1. GaAs$_{1-x}$P$_{x}$ (x = 0.875)/Al$_{0.375}$Ga$_{0.625}$As$_{0.0625}$P$_{0.9375}$ heterojunction grown on GaP(001): HSE06 + spin-orbit coupling band offset CBM(Al$_{0.375}$Ga$_{0.625}$As$_{0.0625}$P$_{0.9375}$) − CBM(GaAs$_{0.125}$P$_{0.875}$) -0.212 eV, band offset VBM(GaAs$_{0.125}$P$_{0.875}$) − VBM(Al$_{0.375}$Ga$_{0.625}$As$_{0.0625}$P$_{0.9375}$) 0.264 eV, computed band gap of GaAs$_{0.125}$P$_{0.875}$ 2.095 eV, computed band gap of Al$_{0.375}$Ga$_{0.625}$As$_{0.0625}$P$_{0.9375}$ 2.146 eV
2. In$_{0.4375}$Al$_{0.5625}$As$_{0.5625}$P$_{0.4375}$/In$_{0.6875}$Ga$_{0.3125}$As$_{0.3125}$P$_{0.6875}$ heterojunction grown on GaAs(001): HSE06 + spin-orbit coupling band offset CBM(In$_{0.6875}$Ga$_{0.3125}$As$_{0.3125}$P$_{0.6875}$) − CBM(In$_{0.4375}$Al$_{0.5625}$As$_{0.5625}$P$_{0.4375}$) -0.375 eV, band offset VBM(In$_{0.4375}$Al$_{0.5625}$As$_{0.5625}$P$_{0.4375}$) − VBM(In$_{0.6875}$Ga$_{0.3125}$As$_{0.3125}$P$_{0.6875}$) -0.265 eV, computed band gap of In$_{0.4375}$Al$_{0.5625}$As$_{0.5625}$P$_{0.4375}$ 1.926 eV, computed band gap of In$_{0.6875}$Ga$_{0.3125}$As$_{0.3125}$P$_{0.6875}$ 1.287 eV
3. KNbO3/LaScO3 on LaScO3(001): a dielectric-dependent hybrid + spin-orbit coupling (remark: this method failed a lab check: barrier for electrons) band offset CBM(LaScO$_{3}$) − CBM(KNbO$_{3}$) 3.105 eV
4. GaAs0.625Sb0.375/AlAs0.5625P0.4375 on GaAs(001): HSE06 + spin-orbit coupling band offset CBM(AlAs$_{0.5625}$P$_{0.4375}$) − CBM(GaAs$_{0.625}$Sb$_{0.375}$) -0.243 eV, band offset VBM(GaAs$_{0.625}$Sb$_{0.375}$) − VBM(AlAs$_{0.5625}$P$_{0.4375}$) 1.297 eV, computed band gap of GaAs$_{0.625}$Sb$_{0.375}$ 0.859 eV, computed band gap of AlAs$_{0.5625}$P$_{0.4375}$ 1.914 eV
5. In$_{x}$Al$_{1-x}$As (x = 0.5)/GaAs$_{1-x}$Sb$_{x}$ (x = 0.375) heterojunction grown on GaP$_{0.4375}$Sb$_{0.5625}$(110): HSE06 + spin-orbit coupling band offset CBM(GaAs$_{0.625}$Sb$_{0.375}$) − CBM(In$_{0.5}$Al$_{0.5}$As) -0.140 eV, band offset VBM(In$_{0.5}$Al$_{0.5}$As) − VBM(GaAs$_{0.625}$Sb$_{0.375}$) -0.579 eV, computed band gap of In$_{0.5}$Al$_{0.5}$As 1.487 eV, computed band gap of GaAs$_{0.625}$Sb$_{0.375}$ 0.768 eV
6. LaSc$_{x}$In$_{1-x}$O$_{3}$ (x = 0.5)/LaScO$_{3}$ heterojunction grown on LaSc$_{0.5}$In$_{0.5}$O$_{3}$(001): a dielectric-dependent hybrid + spin-orbit coupling (remark: this method failed a lab check: barrier for electrons) band offset CBM(LaScO$_{3}$) − CBM(LaSc$_{0.5}$In$_{0.5}$O$_{3}$) -0.327 eV
7. LaGaO$_{3}$/SrHf$_{x}$Ge$_{1-x}$O$_{3}$ (x = 0.25) heterojunction grown on LaAlO$_{3}$(001): a dielectric-dependent hybrid + spin-orbit coupling (remark: this method failed a lab check: barrier for electrons) band offset CBM(SrHf$_{0.25}$Ge$_{0.75}$O$_{3}$) − CBM(LaGaO$_{3}$) -0.707 eV
8. In$_{0.5}$Al$_{0.375}$Ga$_{0.125}$As/AlAs$_{1-x}$Sb$_{x}$ (x = 0.875) heterojunction grown on InAs$_{0.625}$P$_{0.375}$(001): HSE06 + spin-orbit coupling band offset CBM(AlAs$_{0.125}$Sb$_{0.875}$) − CBM(In$_{0.5}$Al$_{0.375}$Ga$_{0.125}$As) 0.771 eV, band offset VBM(In$_{0.5}$Al$_{0.375}$Ga$_{0.125}$As) − VBM(AlAs$_{0.125}$Sb$_{0.875}$) -0.342 eV, computed band gap of In$_{0.5}$Al$_{0.375}$Ga$_{0.125}$As 0.951 eV, computed band gap of AlAs$_{0.125}$Sb$_{0.875}$ 1.380 eV
9. In0.875Ga0.125As/InAs0.625P0.375 on InAs(001): HSE06 + spin-orbit coupling band offset CBM(InAs$_{0.625}$P$_{0.375}$) − CBM(In$_{0.875}$Ga$_{0.125}$As) 0.178 eV, band offset VBM(In$_{0.875}$Ga$_{0.125}$As) − VBM(InAs$_{0.625}$P$_{0.375}$) 0.124 eV, computed band gap of In$_{0.875}$Ga$_{0.125}$As 0.256 eV, computed band gap of InAs$_{0.625}$P$_{0.375}$ 0.558 eV
10. LaInO$_{3}$/BaSnO$_{3}$ heterojunction grown on PrScO$_{3}$(001): a dielectric-dependent hybrid + spin-orbit coupling (remark: this method failed a lab check: barrier for electrons) band offset CBM(BaSnO$_{3}$) − CBM(LaInO$_{3}$) -2.203 eV [lab value: the interface of BaSnO3 with LaInO3 (perovskite): conduction band offset 1.6 eV (in size, approximate)]
11. Al$_{0.9375}$Ga$_{0.0625}$As$_{0.875}$P$_{0.125}$/Al$_{0.3125}$Ga$_{0.6875}$As$_{0.875}$P$_{0.125}$ heterojunction grown on GaAs(001): HSE06 + spin-orbit coupling band offset CBM(Al$_{0.3125}$Ga$_{0.6875}$As$_{0.875}$P$_{0.125}$) − CBM(Al$_{0.9375}$Ga$_{0.0625}$As$_{0.875}$P$_{0.125}$) 0.221 eV, band offset VBM(Al$_{0.9375}$Ga$_{0.0625}$As$_{0.875}$P$_{0.125}$) − VBM(Al$_{0.3125}$Ga$_{0.6875}$As$_{0.875}$P$_{0.125}$) -0.374 eV, computed band gap of Al$_{0.9375}$Ga$_{0.0625}$As$_{0.875}$P$_{0.125}$ 1.964 eV, computed band gap of Al$_{0.3125}$Ga$_{0.6875}$As$_{0.875}$P$_{0.125}$ 1.811 eV
12. Al0.875Ga0.125As/AlAs on GaAs(001): HSE06 + spin-orbit coupling band offset CBM(AlAs) − CBM(Al$_{0.875}$Ga$_{0.125}$As) -0.070 eV, band offset VBM(Al$_{0.875}$Ga$_{0.125}$As) − VBM(AlAs) 0.077 eV, computed band gap of Al$_{0.875}$Ga$_{0.125}$As 1.965 eV, computed band gap of AlAs 1.971 eV
13. AlAs$_{1-x}$P$_{x}$ (x = 0.8125)/GaAs$_{1-x}$P$_{x}$ (x = 0.375) heterojunction grown on GaP(110): HSE06 + spin-orbit coupling band offset CBM(GaAs$_{0.625}$P$_{0.375}$) − CBM(AlAs$_{0.1875}$P$_{0.8125}$) 0.445 eV, band offset VBM(AlAs$_{0.1875}$P$_{0.8125}$) − VBM(GaAs$_{0.625}$P$_{0.375}$) -0.924 eV, computed band gap of AlAs$_{0.1875}$P$_{0.8125}$ 1.995 eV, computed band gap of GaAs$_{0.625}$P$_{0.375}$ 1.515 eV
14. In0.4375Al0.0625Ga0.5P/In0.3125Al0.6875As0.1875P0.8125 on GaAs(110): HSE06 + spin-orbit coupling band offset CBM(In$_{0.3125}$Al$_{0.6875}$As$_{0.1875}$P$_{0.8125}$) − CBM(In$_{0.4375}$Al$_{0.0625}$Ga$_{0.5}$P) -0.148 eV, band offset VBM(In$_{0.4375}$Al$_{0.0625}$Ga$_{0.5}$P) − VBM(In$_{0.3125}$Al$_{0.6875}$As$_{0.1875}$P$_{0.8125}$) 0.207 eV, computed band gap of In$_{0.4375}$Al$_{0.0625}$Ga$_{0.5}$P 2.045 eV, computed band gap of In$_{0.3125}$Al$_{0.6875}$As$_{0.1875}$P$_{0.8125}$ 2.103 eV
15. CaTiO$_{3}$/LaAl$_{x}$Lu$_{1-x}$O$_{3}$ (x = 0.75) heterojunction grown on SrTiO$_{3}$(001): a dielectric-dependent hybrid + spin-orbit coupling (remark: this method failed a lab check: barrier for electrons) band offset CBM(LaAl$_{0.75}$Lu$_{0.25}$O$_{3}$) − CBM(CaTiO$_{3}$) 2.349 eV
16. Ba$_{x}$Sr$_{1-x}$HfO$_{3}$ (x = 0.5)/KTaO$_{3}$ heterojunction grown on SrHf$_{0.5}$Sn$_{0.5}$O$_{3}$(001): a dielectric-dependent hybrid + spin-orbit coupling (remark: this method failed a lab check: barrier for electrons) band offset CBM(KTaO$_{3}$) − CBM(Ba$_{0.5}$Sr$_{0.5}$HfO$_{3}$) -2.035 eV